With HSE, we obtain for As incorporated on the Zn sublattice in MgZn₇Se₈ (space group F4̄3m) (atomically ordered alloy, substitution at the 4b Wyckoff site, 4 neighbouring Se atoms, average site–Se distance 2.47 Å) a r_min(As–Se), charge state q = +2 of 2.48 Å, an off-center distance of the As dopant, charge state +2 of 0.01 Å, a r_min(As–Se), charge state q = +1 of 2.54 Å, an off-center distance of the As dopant, charge state +1 of 0.06 Å, a r_min(As–Se), charge state q = 0 of 2.58 Å and an off-center distance of the As dopant, charge state 0 of 0.70 Å.